Computed values

HSE06 on r2SCAN geometries run on a-InGaZnO (In:Ga:Zn = 2:3:1), H atom (of a hydroxyl; nearest O at 0.978 and 1.95 Å; its O has In at 2.09 Å (which has 6 O), Ga at 2.15 Å (5 O), In at 2.29 Å (6 O)) at interstitial H (charge +1; as a hydroxyl; nearest metals Ga at 2.5 Å, In at 2.6 Å, Ga at 2.7 Å, In at 2.9 Å and Ga at 2.9 Å) (remark: such values missed their lab check, which had only other elements; a learned potential made the glass) finished: ²H C_Q = 0.254 MHz, EFG tensor asymmetry = 0.03
HSE06 on r2SCAN geometries run on amorphous In-Zn oxide (In:Zn = 5:1), H atom (neighbours In at 1.89 Å (which has 4 O), In at 2.12 Å (5 O); nearest O at 2.73 and 2.84 Å) at an O vacancy holding one H (charge +1; as H on metal; the missing O was bonded to 3 In and 1 Zn; nearest metals In at 2.1 Å, In at 2.2 Å, In at 2.6 Å, Zn at 3.3 Å and In at 3.4 Å) (remark: such values missed their lab check, which had only other elements; a learned potential made the glass) finished: ²H C_Q = 0.033 MHz, EFG tensor asymmetry = 0.70
r²SCAN run on a-InGaZnO (In:Ga:Zn = 10:1:1), H atom (neighbours Ga at 1.66 Å (which has 4 O), In at 2.10 Å (5 O); nearest O at 2.65 and 2.70 Å) at an O vacancy holding two H (charge +2; as one H on metal and a hydroxyl; the missing O was bonded to 3 In and 1 Ga; nearest metals Ga at 1.8 Å, In at 2.2 Å, In at 2.5 Å, In at 2.8 Å and In at 3.6 Å) (remark: such values missed their lab check, which had only other elements; a learned potential made the glass; includes a lasting rearrangement of the glass) finished: ²H C_Q = 0.065 MHz, EFG tensor asymmetry = 0.12
LAK on r2SCAN geometries run on a-InGaZnO (In:Ga:Zn = 2:1:3), H atom (neighbours In at 1.78 Å (which has 4 O), Zn at 1.80 Å (3 O); nearest O at 2.48 and 2.57 Å) at an O vacancy holding one H (charge -1; as H on metal; the missing O was bonded to 2 In and 1 Ga; nearest metals In at 1.9 Å, Ga at 1.9 Å, In at 2.4 Å, Zn at 2.6 Å and Zn at 3.3 Å) (remark: such values missed their lab check, which had only other elements; a learned potential made the glass; it may ionize in a larger cell; metals trap two of the electrons, and in HSE06 such forms are almost never as stable as charge +1) finished: ²H C_Q = 0.070 MHz, EFG tensor asymmetry = 0.21